Computed values

formula  space group  system  theory  remark  log₁₀(N_vac/N_host) for a trapped Br fraction of 0.5 at T = 100 °C  log₁₀(N_vac/N_host) for a trapped Br fraction of 0.5 at T = 400 °C  log₁₀(N_vac/N_host) for a trapped Br fraction of 0.5 at T = 800 °C
tantalum carbide  No. 225  bromine trapped by the tantalum vacancy  RPBE on rescaled r2SCAN geometries  not checked against measurements; the small cell strains the interstitial, raising its energy  -68.2  -38.1  -24.2